First-principles data

Calculations on the etch step (*O)SiF3 + CH3F(g) → *OCH3 + SiF4(g) (CH3F breaking the last Si-O back bond; once the site has reacted with 1 HF) on α-quartz SiO<sub>2</sub>(0001) slab terminated with 9.7 fluorine atoms per nm² (1.44 nm² cell) with HSE06-D3(BJ)//r2SCAN+rVV10 with a ωB97M-V cluster correction (remark: r2SCAN+rVV10 missed its lab check on barriers; a barrierless path may exist; a higher saddle may lie on the way; other bonds change too; the saddle covers only a later part of the step) yield an activation barrier (from the adsorbed state) of 3.24 eV, a transition-state energy (relative to the separated reactants) of 3.03 eV and an overall barrier (largest rise from any state to a later one, desorption included) of 3.24 eV.
Calculations on the etch step (*Si)2(*SiCl)SiCl + H(g) → (*Si)(*SiCl)SiHCl + *Si• (H• breaking the Si-Si back bond) on (2×1) Si(100) with Cl on every dimer atom, one each (1.18 nm² cell) with HSE06-D3(BJ)//r2SCAN+rVV10 with a ωB97M-V cluster correction (remark: r2SCAN+rVV10 missed its lab check on barriers; semilocal DFT tends to lower or remove radicals' barriers; the saddle may be that of another motion) yield an activation barrier (from the adsorbed state) of 0.04 eV, a transition-state energy (relative to the separated reactants) of 0.05 eV, a reverse barrier of 0.92 eV and an overall barrier (largest rise from any state to a later one) of 0.05 eV.
Calculations on the reaction N-Si(SiCl3)Cl2* + NH2 → N-Si(SiCl3)Cl(NH2)* + Cl (ligand's substitution by a radical; following N-H* + Si2Cl6 → N-Si(SiCl3)Cl2* + HCl; the grafted Si is bonded to one NH of the surface; SiCl3 = trichlorosilyl) on β-Si<sub>3</sub>N<sub>4</sub>(0001) surface with 6.0 NH<sub>2</sub>/nm² and 6.0 NH/nm² (1.50 nm² cell) with rev-vdW-DF2//r2SCAN+rVV10 (remark: not checked against measurements; a barrierless path may exist) yield an activation barrier (from the start of the path) of 0.33 eV and a transition-state energy (relative to the separated reactants) of 0.11 eV.
With HSE06-D3(BJ)//r2SCAN+rVV10, we obtain for the etch step Br2(g) → Br (on a further H) + Br (on the site's own Ge and its neighbour Ge), with the surface's Ge-Ge (the named bond) and Ge-Ge and Ge-H parted, which frees HBr (the first reaction of Br2 near the Ge-Ge back bond of (*Ge)(*GeH)GeBr2; once the site has reacted with 1 HBr) on Ge(110) with a full layer of H, one on each top Ge atom (1.36 nm² cell) (remark: r2SCAN+rVV10 missed its lab check on barriers; a lower path may exist; another bond may react more easily) an activation barrier (from the adsorbed state) of 0.49 eV, a transition-state energy (relative to the separated reactants) of -0.01 eV and a reverse barrier of 0.82 eV.